formula & symmetry & method & remark & Eg^dir − Eg (DD-r2SCANH) [eV] \\
\hline
Ag2BeSiS4 & I-4, tetragonal & DD-r2SCANH with spin-orbit coupling & - & 0.15 \\
chalcopyrite AgInS2 & I-42d & DD-r2SCANH with spin-orbit coupling & - & 0.00 \\
zircon ErVO4 & - & DD-r2SCANH & 4f levels left out & 0.00 \\
TlSmW2O8 & C2/m, monoclinic & DD-r2SCANH & 4f levels left out & 0.09 \\
LiNdTiO4 & P4/nmm, tetragonal & DD-r2SCANH & 4f levels left out & 0.07 \\
Rb2Pt(CN)4 & Imma & DD-r2SCANH with spin-orbit coupling & - & 0.00 \\
MgZn2S3 & Cmc21, orthorhombic & DD-r2SCANH with spin-orbit coupling & - & 0.00 \\
CuAu-I ordered InGaAs2 & - & DD-r2SCANH with spin-orbit coupling & - & 0.00 \\
enargite-type Cu3PS4 & - & DD-r2SCANH with spin-orbit coupling & - & 0.09 \\
PbCu2SiS4 & P3221, trigonal & DD-r2SCANH with spin-orbit coupling & - & 0.20 \\
Ag2HgGeS4 & Pc, monoclinic & DD-r2SCANH with spin-orbit coupling & - & 0.00 \\
CuCd2GaSe4 & I-42m & DD-r2SCANH with spin-orbit coupling & - & 0.00 \\
GaAl2N3 & Cm, monoclinic & DD-r2SCANH with spin-orbit coupling & - & 0.00 \\
LiTaO2 & P63/mmc, hexagonal & DD-r2SCANH with spin-orbit coupling & - & 0.00 \\
Li2Ga3SbO8 & R-3m, rhombohedral & DD-r2SCANH with spin-orbit coupling & - & 0.06 \\
PtSnO4 & I41md, tetragonal & DD-r2SCANH with spin-orbit coupling & - & 0.09 \\